DFT results

SevenNet-l3i5 (machine-learned potential) gives rhombohedral Ba3La3LuO9 in R3 (remark: without LO-TO splitting) a highest-frequency Γ mode without LO–TO splitting of 598 cm^-1.
r²SCAN gives Ru6BSi2 in P-62m a density of states N(E) averaged over approximately EF ± 0.2 eV of 0.729 states/eV per atom.
r²SCAN predicts that monoclinic CaFeIrGe2 in C2 has a crystallographic density Dx of 8.172 g cm⁻³, a ⟨dNN⟩ of 2.576 Å, an a of 5.783 Å, a b of 17.06 Å, a c of 6.085 Å and an angle β between the conventional lattice vectors a and c of 118.3 degrees.
r²SCAN predicts that tetragonal MoFeIr2 in P4/mmm (+2.4% strain applied along the [001] axis) has an a of 3.756 Å, a c of 3.864 Å, a crystallographic density Dx of 16.34 g cm⁻³, a ⟨dNN⟩ of 2.656 Å, a minimum first-shell coordination distance d_min of Mo of 2.656 Å and a distance from Mo to its farthest first-shell neighbor of 2.694 Å.
DFT-LDA predicts that cubic MnAl in Pm-3m has a magnetic moment of 0.9 μ_B/atom.
rev-vdW-DF2 predicts that tetragonal Zn2CrSe4 in P-42m has a magnetic moment of 0.3 μ_B/atom.
MS1 predicts that cubic Kr in Fm-3m (under 4 GPa pressure) (remark: doubtful) has a directionally averaged hole effective mass (harmonic mean) of 1.270 m_e.
MACE-MPA-0 (machine-learned potential) gives orthorhombic MoRuCo in Amm2 ((001) in-plane biaxial strain of +1%) an atomic volume of 14 Å³/atom.
r²SCAN gives orthorhombic MoCoGe in Pnma an atomic volume of 13 Å³/atom.
GGA-PBEsol gives γ-MoC an elastic tensor component C13 of 178.1 GPa, an elastic tensor component C33 of 891.1 GPa, an elastic tensor component C44 of 275.9 GPa, a ν (Hill average) of 0.220, a speed of sound (longitudinal, polycrystalline) of 8.972 km s⁻¹ and a transverse elastic wave velocity in the polycrystal of 5.374 km s⁻¹. When MoC (hexagonal) is measured, the Poisson's ratio is 0.204.
HSE predicts that trigonal Eu2SiN2O2 in P-3m1 (using the Eu2CN2O2 cell parameters) has a magnetic moment of 1.7 μ_B/atom.
DFT-LDA gives Rb3RhClF5 in Cm (remark: doubtful: it includes the strain energy of another functional's geometry) a formation energy per atom of -2.3 eV/atom.
rev-vdW-DF2 gives orthorhombic MoRu3Ni2 in Amm2 (-1% strain applied along the [100] axis) a calculated band gap of 0.0 eV.
r²SCAN predicts that hexagonal La2PtP2 in P6_3/mmc has a density of states N(E) averaged over approximately EF ± 0.2 eV of 0.249 states/eV per atom.
GGA-PBEsol gives orthorhombic MnFe2Al3 in Cmmm (under 8 GPa pressure) an a of 3.969 Å, a b of 11.98 Å, a c of 2.872 Å, a crystallographic density Dx of 6.020 g cm⁻³, a ⟨dNN⟩ of 2.428 Å and a minimum first-shell coordination distance d_min of Mn of 2.450 Å.
SevenNet-l3i5 (machine-learned potential) gives Zn4SSeTe2 in P-4m2 an isotropic shear modulus μ (Hill approximation) of 21.02 GPa, a Young's modulus E in the Hill approximation of 55.76 GPa, an elastic tensor component C11 of 84.92 GPa, an elastic tensor component C12 of 28.39 GPa, an elastic tensor component C13 of 45.71 GPa and an elastic tensor component C33 of 72.13 GPa.
HSE predicts that tetragonal V4CrMn in P4/mmm ((100) in-plane biaxial strain of -1.2%) has a calculated band gap of 0.0 eV.
HSE gives Ca2ZnO3 in Immm a formation energy per atom of -2.4 eV/atom.
GGA-PBEsol gives triclinic BaAg2ZrTeS2Se in P1 a crystallographic density Dx of 5.590 g cm⁻³, a ⟨dNN⟩ of 2.597 Å, an a of 6.448 Å, a b of 6.451 Å, a c of 6.562 Å and a mean distance between the zirconium site and the 4 closest atoms of 2.542 Å.
DFT-LDA gives rhombohedral BiNi2GaO6 in R3 ((11-20) in-plane biaxial strain of -3.6%) a magnetic moment of 0.2 μ_B/atom.
HSE predicts that PtCo3Ni in R3m (+1.5% uniaxial strain along [010]) has a magnetic moment of 1.4 μ_B/atom.
BLYP gives monoclinic FeNi2Se4 in C2/m (UUD spin structure) (remark: doubtful: it includes the strain energy of another functional's geometry) an energy relative to the FM-initialized state of -4.629 meV per Fe atom.
HSE03 predicts that chalcopyrite AgAlSe2 in I-42d (+1% uniaxial strain along [001], other dimensions held) has a strong optical absorption onset E_onset at 10 μm⁻¹ of 3.555 eV, a reflectance at 589 nm of 20.66 %, a refractive index at 589 nm of 2.667, an extinction coefficient at 589 nm of 0.017, a refractive index at 193 nm of 2.376 and an extinction coefficient at 193 nm of 1.450. Experiment gives unstrained AgAlSe2 (chalcopyrite, I-42d) a refractive index of 2.47.
PET-OMAD-S (machine-learned potential) predicts that tetragonal LaTa2Ge2 in I4/mmm ((100) in-plane biaxial strain of -0.75%) has a ΔE vs. the undeformed cell of 0.401 meV per atom and an average in-plane stress (tensile positive) of -0.409 GPa.
vdW-DF3-opt2 predicts that Zr2WReS8 in Pmm2 has a density of states N(E) averaged over approximately EF ± 0.4 eV of 0.434 states/eV per atom.
PET-OMat-S (machine-learned potential) predicts that Y2Ir2Co in Immm (at 10 GPa) has an atomic volume of 18 Å³/atom.
GAM gives Sc2Au2Zn3 in C2/m (-2.4% biaxial strain in the (100) plane) a density of states N(E) averaged over approximately EF ± 0.2 eV of 0.614 states/eV per atom.
GGA-PBEsol gives tetragonal Ti3Cu5 in P4/mmm an atomic volume of 13 Å³/atom.
MACE-MPA-0+D3(BJ) (machine-learned potential) predicts that tetragonal NaHg2GaS4 in I-42m ((001) in-plane biaxial strain of +0.75%) has a ΔE vs. the undeformed cell of 0.229 meV per atom and an average in-plane stress (tensile positive) of 0.204 GPa.
r2SCAN+D3(BJ) gives BiCl3 in Pmmn a median ħω of optical transitions of 5.872 eV.
r²SCAN predicts that orthorhombic NbV3Mo2Si2 in Pmm2 (+1% strain applied along the [010] axis) has a distance from Mo to its farthest first-shell neighbor of 2.948 Å and an average transverse strain of -0.229 %.
SevenNet-0 (machine-learned potential) predicts that rhombohedral Ta3W4 in R3m has an isotropic shear modulus μ (Hill approximation) of 48.66 GPa, a Young's modulus E in the Hill approximation of 137.9 GPa, an elastic tensor component C11 of 348.8 GPa, an elastic tensor component C12 of 252.1 GPa, an elastic tensor component C13 of 236.5 GPa and an elastic tensor component C33 of 356.5 GPa.